Simulation summary

We ran r2SCAN+rVV10 on a short-circuited Ru(0001)/HfO2(111)/Ru(0001) capacitor with a polar Pca2_1 film (6 cation planes thick, hcp Ru strained to fit the film, abrupt single-domain model, polarization counted from cubic fluorite, with 1/2 O added for each outermost cation at its top interface, polarized away from the top interface, at the interface that the polarization points away from) (remark: not checked against measurements) and found that its 2D density of O(film)···Ru(electrode) close contacts is 22.3 per nm², its length of the shortest contact between oxygen in the film and ruthenium in the electrode is 1.99 Å, its interatomic distance averaged over O(film)···Ru(electrode) contacts is 2.15 Å, its 2D density of Hf(film)···Ru(electrode) close contacts is 24.5 per nm², its length of the shortest contact between hafnium in the film and ruthenium in the electrode is 3.14 Å and its interatomic distance averaged over Hf(film)···Ru(electrode) contacts is 3.57 Å.
When a shorted capacitor of monoclinic (P21/c) ZrO2 (001) between O-ended RuO2(100) electrodes (8 cation planes thick, clamped to the polar phase's lattice, twofold axis a along the polar phase's long axis, rutile RuO2 strained to fit the film, abrupt single-domain model, at the wider of its two interfaces) is calculated with r2SCAN+rVV10 (remark: not checked against measurements; an electrode reconstructed; the film reconstructed here), the 2D density of O(film)···Ru(electrode) close contacts is 6.3 per nm², the length of the shortest contact between oxygen in the film and ruthenium in the electrode is 1.88 Å, the interatomic distance averaged over O(film)···Ru(electrode) contacts is 1.99 Å, the 2D density of Zr(film)···O(electrode) close contacts is 10.0 per nm², the length of the shortest contact between zirconium in the film and oxygen in the electrode is 2.09 Å and the interatomic distance averaged over Zr(film)···O(electrode) contacts is 2.28 Å.
We ran r2SCAN+rVV10 on a shorted capacitor of polar (Pca21) Hf0.5Zr0.5O2 (111) between Ru(0001) electrodes (6 cation planes thick, ordered alloy, hcp Ru strained to fit the film, abrupt single-domain model, polarization counted from cubic fluorite, with Mg in place of all the outermost cations and 1 O removed for each outermost cation at its top interface, polarized away from the top interface, at the interface that the polarization points toward) (remark: not checked against measurements) and found that its 2D density of O(film)···Ru(electrode) close contacts is 6.6 per nm², its length of the shortest contact between oxygen in the film and ruthenium in the electrode is 2.04 Å, its interatomic distance averaged over O(film)···Ru(electrode) contacts is 2.09 Å, its 2D density of Zr(film)···Ru(electrode) close contacts is 17.7 per nm², its length of the shortest contact between zirconium in the film and ruthenium in the electrode is 3.00 Å and its interatomic distance averaged over Zr(film)···Ru(electrode) contacts is 3.43 Å.